Formula; Theory; Remark; Reaction energy for separately adsorbed reactants and products [eV]
H loss from adsorbed cyclo[CH(SiH2)CHCHCHCH] to give adsorbed cyclo[CH(SiH)CHCHCHCH] and adsorbed H on Sc/Si-terminated ScSi(010) (axes ordered c < a < b); RPBE//rev-vdW-DF2; "not checked against measurements; the program warned about an electronic state"; 0.09